Compound & Symmetry & System & measured & Theory & Remark & Result \\
\hline
rutile MoO2 & P42/mnm & - & - & WC & - & magnetic moment per atom 0.64 μ_B/atom \\
monoclinic SrBaAs$_{4}$O$_{12}$ & P2/m, no. 10 & lattice parameters set to BaSrSb$_{4}$O$_{12}$ values & - & HSE06@PBE & - & theoretical direct band gap 2.788 eV \\
orthorhombic HfW$_{4}$Si$_{7}$ & Amm2, no. 38 & at 4 gigapascals & - & LAK & - & theoretical energy band gap 0.00 eV \\
CdZn2O3 & P63mc & +2.4% uniaxial strain along [0001] & - & PET-OMAD-S (machine-learned potential) & - & lowest optical phonon frequency at Γ (imaginary shown as negative) 28.42 cm⁻¹ \\
cubic MgCa$_{2}$Li & Fm-3m, no. 225 & -1% (001) biaxial strain & - & GGA-PBE & - & mean atomic volume 31.3 Å³ per atom \\
Na5ClBr4 & I4/mmm & - & - & GGA-PBE & - & ΔE$_{f}$ -1.68 eV atom⁻¹ \\
tetragonal InScN$_{2}$ & P4/mmm, no. 123 & - & - & MACE-MPA-0 (machine-learned potential) & - & bulk modulus B 181 GPa \\
rhombohedral HgMg$_{3}$SeTe$_{3}$ & R3m, no. 160 & lattice parameters set to Cd$_{3}$HgSeTe$_{3}$ values & - & PBEsol0 & - & theoretical energy band gap 2.07 eV \\
cubic CsO$_{4}$Cl & - & under uniaxial strain of -0.5% in the [110] direction & unstrained CsO4Cl (Pnma): refractive index = 1.479 (at 589 nm) & GGA-PBE & - & lowest optical phonon frequency at Γ (imaginary shown as negative) 15.53 cm⁻¹; average electronic part of the relative permittivity 2.092; zero-frequency electronic refractive index (directional average) 1.446 \\
tetragonal AlScLa$_{2}$O$_{6}$ & P4/mmm, no. 123 & - & - & GGA-PBEsol & doubtful & lowest optical phonon frequency at Γ (imaginary shown as negative) -116.0 cm⁻¹ \\
tetragonal Sn$_{2}$Ba$_{3}$ & P4$_{3}$2$_{1}$2, no. 96 & under uniaxial strain of -0.5% in the [001] direction & - & r²SCAN & - & mean atomic volume 40.0 Å³ per atom \\
triclinic Zn$_{3}$Mg$_{5}$Se$_{6}$Te$_{2}$ & P1, no. 1 & ordering with P1 symmetry, 54% of pairs unlike & - & PET-MAD-S 1.6+D3(BJ) (machine-learned potential) & - & ΔE$_{f}$ -1.11 eV atom⁻¹ \\